Simulation summary

| compound | space group | case | functional | remark | result | lab value |
|---|---|---|---|---|---|---|
| trigonal Li2InTe2 | P-3m1, no. 164 | - | r2SCAN meta-GGA | - | net spin moment 0.00 μB per atom | - |
| stillwellite-type BaBAsO5 | - | - | r2SCAN meta-GGA | - | shear modulus of elasticity 44 GPa; modulus of elasticity in tension 113 GPa | - |
| monoclinic PbVO4 | C2/c, no. 15 | - | r2SCAN+U | - | V/N 15.7 Å^3/atom | - |
| orthorhombic Y2Ti3O9 | Pnma, no. 62 | - | r2SCAN meta-GGA | - | V/N 11.9 Å^3/atom | - |
| ScWN3 | R3c | - | HSE06 hybrid DFT | - | calculated minimum direct band gap 2.57 eV; calculated band gap including spin-orbit coupling 2.39 eV; calculated density 7.84 g/cm³; decomposition energy ΔE_d (compound minus competing phases) 106 meV per atom | - |
| PbSe | Cmcm | - | r2SCAN meta-GGA | - | abs(E_c↑ − E_c↓) 0.00 eV; splitting between the lowest and next conduction bands at the conduction band minimum 0.86 eV; closest approach in energy of the top valence band to the next lower band around the VBM 0.00 eV; smallest principal effective mass of holes 0.15 m0; largest principal effective mass of holes 2.41 m0; energy separation between the VBM and the opposite-spin valence band edge 0.00 eV | PbSe (Fm-3m): hole mass 0.34 m_e (300 K) |
| tetragonal MgGa2SnAs4 | I-42m, no. 121 | substitutional Ge on the As site (Ge_As) | the study of a defect (r2SCAN+rVV10, against HSE06's band edges) | - | E_form (mid-gap Fermi level, growth conditions favoring the defect) 1.16 eV | - |
| triclinic Li7Sr8Mg3Ga8Al14N31 | P1, no. 1 | - | r2SCAN meta-GGA | - | calculated density 4.25 g/cm³; decomposition energy ΔE_d (compound minus competing phases) 36 meV per atom; cohesive energy (E_coh) 4.63 eV atom⁻¹ | - |
| triclinic MnFe2GaO6 | P-1, no. 2 | - | r2SCAN+U | - | ΔE_f -1.86 eV atom⁻¹ | - |
| CsTh2As3 | P-3m1 | - | r2SCAN+rVV10 | - | V/N 32.6 Å^3/atom | - |
| monoclinic Ca3Dy2O6 | C2/m, no. 12 | - | r2SCAN meta-GGA | - | ΔE_f -3.44 eV atom⁻¹ | - |
| Li4Mg9Ta2O16 | R-3m | - | r2SCAN meta-GGA | - | ΔE_f -2.85 eV atom⁻¹ | - |
| Hf2Mn4Si5 | Ibam | (011) surface | r2SCAN meta-GGA | on (011), N next to Hf, H to Hf and Mn | r2SCAN dissociative adsorption energy of NH3 (adjacent fragments) -2.11 eV | - |
| trigonal CH (0001) | P-3m1, no. 164 | - | r2SCAN+D4 | - | E_vac − E_VBM 4.82 eV | - |
| monoclinic Cs2Rb2Ge4Ta2O15 | C2, no. 5 | - | r2SCAN meta-GGA | - | ΔE_f -2.26 eV atom⁻¹ | - |
| tetragonal Rb2Nb5O8 | P4/mmm, no. 123 | face: (0 0 1) | r2SCAN meta-GGA | - | surface energy of the most stable (001) termination 0.00 J/m2; work function Φ of the (001) surface (lowest-energy termination) 1.15 eV | - |
| tetragonal ordered Sn0.2Ge0.8 (1 0 1) | I41/a, no. 88 | - | r2SCAN+rVV10 | - | surface energy γ 1.16 J/m2 | - |
| KSmP2S6 | P21 | - | HSE06 hybrid DFT | 4f levels left out | calculated minimum direct band gap 3.61 eV | - |
| orthorhombic Ba3Hf2TaNbO12 | Cmme, no. 67 | - | HSE06 hybrid DFT | - | calculated E_g 4.05 eV | - |
| tetragonal HfZr2Ni2 (2 1 0) | P4/mbm, no. 127 | spin polarisation off | r2SCAN meta-GGA | - | surface energy γ 1.98 J/m2 | - |
| triclinic W14Os3Ir15 | P1, no. 1 | - | r2SCAN meta-GGA | - | net spin moment 0.00 μB per atom | - |
| orthorhombic MoGeSi | Pnma, no. 62 | - | r2SCAN meta-GGA | - | V/N 14.2 Å^3/atom | - |
| tetragonal LaY3Be2Si2N8 | P-4, no. 81 | - | a learned potential, on a structure that the potential relaxed and DFT didn't | - | volume after relaxation with a machine-learning interatomic potential instead of DFT 11.66 Å^3/atom; MLFF formation energy E_form of the MLFF-optimised structure without DFT re-optimisation -1.308 eV atom⁻¹; MLIP energy above competing phases (MLIP-relaxed structure, no DFT relaxation) 302 meV per atom | - |
| triclinic K18Ni10Sn11O40 | P1, no. 1 | neutral vacancy on the Sn sublattice (V_Sn), under tin-rich conditions | r2SCAN+U | - | E_f 1.02 eV | - |
| triclinic SrCa15YCu31O64 | P1, no. 1 | - | r2SCAN+U | - | ΔE_f -1.53 eV atom⁻¹ | - |
| L12 CoNi3 | Pm-3m | - | r2SCAN meta-GGA | - | V/N 10.7 Å^3/atom | - |
| monoclinic RbCuSiS3 | C2/c, no. 15 | - | r2SCAN+rVV10 | - | shear modulus of elasticity 18 GPa; modulus of elasticity in tension 47 GPa | - |
| tetragonal Ti3GeO8 | P-4m2, no. 115 | - | r2SCAN meta-GGA | - | shear modulus of elasticity 59 GPa; modulus of elasticity in tension 160 GPa | - |
| double perovskite LiLa2TaO6 | - | - | HSE06 hybrid DFT | - | calculated E_g 5.65 eV | - |
| tetragonal TaIr5Zn2 | I4/mmm, no. 139 | - | DFT (PBEsol) | - | compression modulus 277 GPa | - |
| tetragonal KSiB5 | P4mm, no. 99 | - | r2SCAN+rVV10 | - | ΔE_f -0.11 eV atom⁻¹ | - |
| monoclinic K4Sc2S5 | P21/c, no. 14 | - | r2SCAN+rVV10 | - | calculated E_g 2.18 eV | - |